First-principles data

Calculations on the electron-induced dipolar dissociation of gaseous (CH₂SiH₃)₂ into SiH₃CH₂CH₂⁺ and SiH₃⁻ (parent molecule: 1,4-disilabutane) with CCSD(T)//ωB97X-D3(BJ) (remark: not checked against measurements) yield a thermochemical threshold energy at 0 K of 9.15 eV.

Calculations on the gas-phase dissociative ionization e⁻ + Htriaz → triaz + H⁺ + 2 e⁻ (parent molecule: 1,3-diisopropyltriazene, triaz: the neutral radical of the 1,3-diisopropyltriazenido ligand) with B2GP-PLYP-D3(BJ)//ωB97X-D3(BJ) (remark: this method's mean absolute error is over its lab check's limit) yield a thermochemical threshold energy at 0 K of 17.53 eV.

Calculations on the gas-phase dissociative ionization e⁻ + Si(O)HMe → Si(O)H⁺ (rearranged) + CH3 + 2 e⁻ with CCSD(T)//ωB97X-D3(BJ) (remark: not checked against measurements) yield a thermochemical threshold energy at 0 K of 9.85 eV.

Calculations on the gas-phase dissociative ionization e⁻ + RuH2(PF3)2 → RuH2(PF3) + PF3⁺ + 2 e⁻ with PBE0-D3(BJ)//ωB97X-D3(BJ) (remark: not checked against measurements) yield a thermochemical threshold energy at 0 K of 12.94 eV.

With PBE0-D3(BJ)//ωB97X-D3(BJ), we obtain for the gas-phase dissociative ionization e⁻ + Si(NMe2)(OMe) → Si(NMe2)⁺ + OCH3 + 2 e⁻ (remark: not checked against measurements) a thermochemical threshold energy at 0 K of 10.86 eV.

Calculations on the gas-phase dissociative electron attachment e⁻ + ZrF4(OMe2) → ZrF4⁻ + Me2O with r²SCAN-D4//ωB97X-D3(BJ) (remark: not checked against measurements) yield a thermochemical threshold energy at 0 K of 0.26 eV.

Calculations on the gas-phase electron-impact dissociative ionization e + SeBr(NH₂) → Se(NH₂)⁺ + Br + 2e with r²SCAN-D4//ωB97X-D3(BJ) (remark: not checked against measurements) yield a thermochemical threshold energy at 0 K of 10.78 eV.

With B2GP-PLYP-D3(BJ)//ωB97X-D3(BJ), we obtain for the gas-phase dissociative electron attachment e⁻ + CF3OCHF2 → CHF2O + CF3⁻ (parent molecule: difluoromethyl trifluoromethyl ether) (remark: not checked against measurements) a thermochemical threshold energy at 0 K of 2.70 eV.

With B2GP-PLYP-D3(BJ)//ωB97X-D3(BJ), we obtain for the gas-phase ion-pair formation e⁻ + iPrNH2 → (CH3)2CNH2⁺ + H⁻ + e⁻ (parent molecule: isopropylamine) (remark: not checked against measurements) a thermochemical threshold energy at 0 K of 8.45 eV.

With PBE0-D3(BJ)//ωB97X-D3(BJ), we obtain for the gas-phase dissociative electron attachment e⁻ + ReOBr → ReBr + O⁻ (remark: not checked against measurements; includes a large, rough spin-orbit shift; a ground state's spin is unsure) a thermochemical threshold energy at 0 K of 5.18 eV.

Calculations on the gas-phase ion-pair formation e⁻ + ZrCpBr2 → ZrCpBr⁺ + Br⁻ + e⁻ with PBE0-D3(BJ)//ωB97X-D3(BJ) (remark: not checked against measurements) yield a thermochemical threshold energy at 0 K of 7.49 eV.

With PBE0-D3(BJ)//ωB97X-D3(BJ), we obtain for the gas-phase dissociative ionization e⁻ + Nb(OEt)4 → Nb(OEt)3⁺ + OEt + 2 e⁻ (remark: not checked against measurements; a structure keeps a stray imaginary mode) a thermochemical threshold energy at 0 K of 9.22 eV.

With ωB97M-V//ωB97X-D3(BJ), we obtain for the gas-phase ion-pair formation e⁻ + LiMe → Li⁺ + CH3⁻ + e⁻ (remark: not checked against measurements) a thermochemical threshold energy at 0 K of 7.42 eV.

With CCSD(T)//ωB97X-D3(BJ), we obtain for the gas-phase dissociative ionization e⁻ + AlCl3(NHMe2) → AlCl3⁺ + HNMe2 + 2 e⁻ (remark: not checked against measurements) a thermochemical threshold energy at 0 K of 13.43 eV.

Calculations on the gas-phase dissociative ionization e⁻ + Ge(OH)(OiPr) → Ge(OiPr)⁺ + OH + 2 e⁻ with CCSD(T)//ωB97X-D3(BJ) (remark: not checked against measurements) yield a thermochemical threshold energy at 0 K of 10.84 eV.

Calculations on the gas-phase reaction e + SiHClI₂ → SiClI₂ + H⁺ + 2e with B2GP-PLYP-D3(BJ)//ωB97X-D3(BJ) (remark: not checked against measurements) yield a thermochemical threshold energy at 0 K of 17.10 eV.

With ωB97M-V//ωB97X-D3(BJ), we obtain for the Cl⁻ + GaH₂⁺ ion-pair channel of gas-phase GaH₂Cl under electron impact (remark: not checked against measurements) a thermochemical threshold energy at 0 K of 7.93 eV.

Calculations on the gas-phase dissociative electron attachment e⁻ + TiCl3(O2CH) → TiCl3⁻ + O2CH with PBE0-D3(BJ)//ωB97X-D3(BJ) (remark: not checked against measurements) yield a thermochemical threshold energy at 0 K of 1.76 eV.

Calculations on the gas-phase dissociative ionization e⁻ + SMe → H2CS⁺ + H + 2 e⁻ (parent molecule: methanethiyl radical) with ωB97M-V//ωB97X-D3(BJ) (remark: not checked against measurements) yield a thermochemical threshold energy at 0 K of 11.49 eV.

With PBE0-D3(BJ)//ωB97X-D3(BJ), we obtain for the dissociative attachment process e + GeF₃Cl → F⁻ + GeF₂Cl in the gas phase (remark: not checked against measurements) a thermochemical threshold energy at 0 K of 1.82 eV.

Calculations on the gas-phase dissociative electron attachment e⁻ + SeCl(OEt) → SeCl⁻ + OEt with CCSD(T)//ωB97X-D3(BJ) (remark: not checked against measurements; a structure keeps a stray imaginary mode) yield a thermochemical threshold energy at 0 K of -0.02 eV.

Calculations on the gas-phase electron-impact dissociative ionization e + AsF₂ → AsF⁺ + F + 2e with PBE0-D3(BJ)//ωB97X-D3(BJ) (remark: not checked against measurements) yield a thermochemical threshold energy at 0 K of 13.88 eV.

With r²SCAN-D4//ωB97X-D3(BJ), we obtain for dissociative ionization of gaseous Ag(OH) by electron impact yielding Ag⁺ + OH + 2 e⁻ (remark: not checked against measurements) a thermochemical threshold energy at 0 K of 10.11 eV.

With ωB97M-V//ωB97X-D3(BJ), we obtain for the gas-phase dissociative ionization e⁻ + SiH2(NEtMe) → SiH2 + NEtMe⁺ (rearranged) + 2 e⁻ (remark: not checked against measurements) a thermochemical threshold energy at 0 K of 8.01 eV.